First-principles data

formula & functional & remark & result \\
\hline
single W atom on suspended single-layer 1T-HfS2 with one V_S in the top face & HSE06+rVV10 on r2SCAN+rVV10 geometries & the same calculation in r2SCAN+rVV10 missed its lab check & most favourable site energy, adatom on the perfect sheet taken as zero -0.69 eV \\
single Nb atom on suspended single-layer 1T-HfSe2 with one V_Se in the top face & rev-vdW-DF2 on r2SCAN+rVV10 geometries & the same calculation in r2SCAN+rVV10 missed its lab check; may not be converged & energy at the top of the pass-through path measured from the adatom state on the pristine monolayer 1.58 eV \\
single Br atom on freestanding graphene with one C monovacancy & r2SCAN+rVV10 & r2SCAN+rVV10 missed the one such barrier measured & TS energy for passing through the layer relative to the pristine-layer adatom 3.81 eV \\
one S atom on free-standing monolayer h-BN with a four-atom hole (one N and its three neighbours) & HSE06-D3(BJ) on r2SCAN+rVV10 geometries & barely checked against measurements; bonds of the sheet break open & energy of the most stable site referenced to the pristine-sheet adatom -5.99 eV \\